Simulation summary

Calculations on the (10-10) facet of Hf2Se [P63/mmc] with r2SCAN+rVV10 yield a γ_surf of 1.86 J m-2.
With r²SCAN, we obtain for the (10-2) facet of Cu6Zn3Sn3Se4S8 [Cm] (remark: may be polar) a γ_surf of 0.48 J m-2.
Calculations on the (12-1) facet of C6H6O8N4F4 [P21/c] with r2SCAN+rVV10 yield a γ_surf of 0.24 J m-2.
With GGA-PBEsol, we obtain for the (321) surface of Hf2Al [I4/mcm] a γ_surf of 2.06 J m-2.
Calculations on the (10-10) facet of HoHg3 [P63/mmc] with r²SCAN yield a γ_surf of 0.63 J m-2.
Calculations on the (100) surface of LaSc7In8Se16 [C2/m] with r²SCAN yield a γ_surf of 0.35 J m-2.
Calculations on the (110) facet of FeSi-type AuBe with r²SCAN yield a γ_surf of 1.33 J m-2.
With r²SCAN, we obtain for the (001) surface of Hf5MnRu4 [P4/mmm] a γ_surf of 1.89 J m-2.
Calculations on the (100) facet of RbPt4Ga4 [I4/m] with r²SCAN yield a γ_surf of 0.62 J m-2.
Calculations on the (0001) surface of ScSiTe3 [P-31m] with r2SCAN+rVV10 yield a γ_surf of 0.14 J m-2.
Calculations on the (230) facet of Li2MgSnS4 [Pmn21] with r2SCAN+rVV10 yield a γ_surf of 0.47 J m-2.
Calculations on the (10-12) facet of YHf2B6 [P6/mmm] with GGA-PBEsol yield a γ_surf of 3.21 J m-2.
With r²SCAN, we obtain for the (110) surface of chalcopyrite ZnSnP2 [I-42d] a γ_surf of 0.83 J m-2.
With r²SCAN, we obtain for the (11-26) facet of Mg2PtCu3 [R-3m] a γ_surf of 1.59 J m-2.
With r²SCAN, we obtain for the (0001) facet of Nb3Mo3SnSi [R3] a γ_surf of 2.51 J m-2.
Calculations on the (131) facet of HfZr5N3 [Cmmm] with r²SCAN yield a γ_surf of 2.33 J m-2.
With r²SCAN, we obtain for the (10-10) surface of SrLa4Si3O13 [P-3] a γ_surf of 1.43 J m-2.
With r²SCAN, we obtain for the (11-21) facet of Zr6NiAl2 [P-62m] (spin polarization neglected) a γ_surf of 1.78 J m-2.
With r²SCAN, we obtain for the (10-14) facet of ZrTaC2 [R-3m] a γ_surf of 1.67 J m-2.
With r²SCAN, we obtain for the (114) facet of BaPd2PbAs [I4/mmm] a γ_surf of 0.63 J m-2.
Calculations on the (120) facet of VFeSi [P-62m] with r²SCAN yield a γ_surf of 2.46 J m-2.
With RPBE, we obtain for the (210) facet of Co2MnGe [Fm-3m] a γ_surf of 1.94 J m-2.
With r²SCAN, we obtain for the (102) facet of α-AgSbS2 [C2/c] a γ_surf of 0.28 J m-2.
With r²SCAN, we obtain for the (311) surface of ZnAl2O4 spinel [Fd-3m] (remark: may be polar) a γ_surf of 1.96 J m-2.
Calculations on the (102) facet of Be2TeSe [I-42d] with r2SCAN+rVV10 yield a γ_surf of 0.62 J m-2.
Calculations on the (111) surface of Mn4Ir7Ge6 [Im-3m] with r²SCAN yield a γ_surf of 1.64 J m-2.
Calculations on the (100) facet of LiBaBS3 [P21/c] with r²SCAN yield a γ_surf of 0.43 J m-2.
Calculations on the (105) facet of ThCr2Si2-type SrPd2Sb2 [I4/mmm] with r²SCAN yield a γ_surf of 0.59 J m-2.
With r²SCAN, we obtain for the (211) facet of cubic KTaO3 a γ_surf of 1.07 J m-2.
With r²SCAN, we obtain for the (0001) surface of HfMnGe [P-62m] a γ_surf of 2.12 J m-2.
With r²SCAN, we obtain for the (100) facet of CsCl-type DyAl a γ_surf of 1.48 J m-2.
With r²SCAN, we obtain for the (100) surface of Bi2Os2O7 [Fd-3m] a γ_surf of 0.88 J m-2.